First-principles data

crystal, space group, functional, bulk modulus [GPa]
BaBeO₂, "Cmce, No. 64", r²SCAN, 107
Cl₆LiScTl₂, "Fm-3m, No. 225", r²SCAN+rVV10, 33
Bi₄Mg₅Sr, "P-3m1, No. 164", r²SCAN+rVV10, 40
CsGa₂Pt₂, "I4/mmm, No. 139", r²SCAN, 20
HO₆Re₂, "Amm2, No. 38", r²SCAN, 145
Li₂WO₄ (lithium tungsten oxide), "C2/c, No. 15", r²SCAN, 18
Na₂PPt, "P6₃/mmc, No. 194", r²SCAN, 45
Ni₃B (trinickel boride), "Pnma, No. 62", r²SCAN, 251
Br₄MgTl₂, "Cmmm, No. 65", r²SCAN+rVV10, 18
Lu2ZnMnO6, P21/c, r²SCAN, 197
alpha-lanthanum metaborate, -, r²SCAN+rVV10, 135
BeOsSi, "Fdd2, No. 43", r²SCAN, 256